Calculated properties

We ran r2SCAN+U on MnTe6O13 [R-3] and found that its largest atomic moment is 4.22 μB, its magnetisation is 0.00 T and its lead of parallel spins over the best other order is -4 meV per magnetic atom.